{"compound": "GaSe", "system": "isolated sheet", "method": "r2SCAN", "electron affinity (EA) [eV]": 3.6}
{"compound": "Li2AuAgSn2", "space_group": "P-6m2", "system": "+1% biaxial strain in the (0001) plane", "method": "LDA", "calculated VBM–CBM gap [eV]": 0.0}
{"compound": "NbZrCN", "space_group": "P4/mmm", "method": "r2SCAN", "Debye temperature derived from elastic moduli [K]": 718.2}
{"compound": "K3FeF6", "space_group": "Fm-3m", "method": "r2SCAN", "remark": "doubtful", "directionally averaged hole effective mass (harmonic mean) [m_e]": 2.806}
{"compound": "Zr2Ti2NbN5", "space_group": "Immm", "system": "-1.5% biaxial strain in the (100) plane", "method": "vdW-DF-cx", "electronic DOS in a window of about ±0.2 eV centered on the Fermi energy [states/eV per atom]": 0.408, "strain energy per atom [meV per atom]": 8.124, "⟨σ∥⟩ (tension positive) [GPa]": -8.198}
{"compound": "Hf3S4Se2", "system": "isolated sheet, +1.5% biaxial strain in its plane", "method": "PBE", "directionally averaged hole effective mass (harmonic mean) [m_e]": 0.230, "strain energy per atom [meV per atom]": 4.017, "average in-plane stress σ2D (+ tensile, − compressive) [N/m]": 1.285}
{"compound": "YAlPAs", "space_group": "R3m", "method": "PBEsol", "static k value": 12}
{"compound": "alpha-LiAlO2", "space_group": "R-3m", "system": "-0.5% uniaxial strain along [0001]", "method": "HSE06@PBE", "calculated minimum direct energy gap [eV]": 8.464}
{"compound": "FeNiO2", "space_group": "P4/mmm", "system": "-2.25% biaxial strain in the (001) plane", "method": "PBEsol", "electronic DOS in a window of about ±0.2 eV centered on the Fermi energy [states/eV per atom]": 1.031, "average Fermi velocity [10⁵ m/s]": 1.939, "spin polarisation near the Fermi level [%]": -54.94, "largest local spin magnetic moment μ_spin [μB]": 3.687, "strain energy per atom [meV per atom]": 6.023, "⟨σ∥⟩ (tension positive) [GPa]": -4.213}
{"compound": "Ga4Al2P5Sb", "space_group": "Cm", "system": "+1.6% biaxial strain in the (010) plane", "method": "vdW-DF-C09", "directionally averaged hole effective mass (harmonic mean) [m_e]": 0.191}
{"compound": "ordered Sn0.2Ge0.1Si0.7", "space_group": "R3m", "method": "PET-OMAD-S (machine-learned potential)", "VRH shear modulus G [GPa]": 35.15, "Hill Young's modulus EH [GPa]": 90.45, "C11 [GPa]": 123.1, "C12 [GPa]": 46.72, "C13 [GPa]": 39.58, "C33 [GPa]": 137.7}
{"compound": "ZrTiSi4", "space_group": "Amm2", "system": "+3% biaxial strain in the (001) plane, other dimensions held", "method": "PBEsol", "electronic DOS in a window of about ±0.2 eV centered on the Fermi energy [states/eV per atom]": 0.276, "strain energy per atom [meV per atom]": 29.60, "⟨σ∥⟩ (tension positive) [GPa]": 9.802}
{"compound": "AgInCl4", "space_group": "C2/m", "system": "-0.75% biaxial strain in the (100) plane", "method": "LDA", "V/N [Å³/atom]": 23}
{"compound": "Ba5Ni2V3O14", "space_group": "P-3m1", "method": "PBE+U", "cell parameter a [Å]": 5.852, "unit-cell parameter c [Å]": 12.13}
{"compound": "ordered SnS1.5Se0.5", "space_group": "P3m1", "method": "HSE06@PBE", "calculated minimum direct energy gap [eV]": 1.730}
{"compound": "In4Al2N4AsP", "space_group": "Cm", "method": "r2SCAN", "cell parameter a [Å]": 13.24, "lattice parameter b [Å]": 3.694, "unit-cell parameter c [Å]": 8.759, "theoretical density [g cm⁻³]": 5.432, "average nearest-neighbor distance ⟨dNN⟩ [Å]": 2.089, "β angle of the conventional unit cell [°]": 105.5}